DFT results

With r²SCAN+D3(BJ), we obtain for WTiV2S8 [Pmm2, no. 25] a DOS within ~0.4 eV of EF of 0.345 states/eV per atom, an electron spin polarization in an energy window around EF of 26.23 %, a Hill shear modulus of 31.55 GPa, an E_VRH of 79.00 GPa, a maximum site-projected spin moment of 0.875 μB and a νH of 0.252.

Calculations on PtTeSe [P-3m1, no. 164] with vdW-DF yield a DOS within ~0.4 eV of EF of 0.352 states/eV per atom.

With r2SCAN, we obtain for Al2B5N4As3 [Imm2] (on the lattice of Al2B5N4P3) a DOS within ~0.4 eV of EF of 0.170 states/eV per atom.

Calculations on SnPb3Mg2S6 [P3m1, no. 156] with TM yield a DOS within ~0.4 eV of EF of 0.051 states/eV per atom.

With HSE06, we obtain for InAl5Ag9 [R3, no. 146] (remark: doubtful) a DOS within ~0.4 eV of EF of 0.229 states/eV per atom.

With SOGGA11, we obtain for Cu2GeO3 [Cm, no. 8] a DOS within ~0.4 eV of EF of 0.407 states/eV per atom.

With HSE06, we obtain for CoV4Se8 [C2/m, no. 12] (lattice fixed to that of Ti4CoSe8) a DOS within ~0.4 eV of EF of 0.184 states/eV per atom, an electron spin polarization in an energy window around EF of 89.19 % and a maximum site-projected spin moment of 1.721 μB.

Calculations on Ag6Ti2HfMg3 [Cmmm, no. 65] with HSE06 yield a DOS within ~0.4 eV of EF of 0.435 states/eV per atom, an electron spin polarization in an energy window around EF of 10.46 % and a maximum site-projected spin moment of 1.190 μB.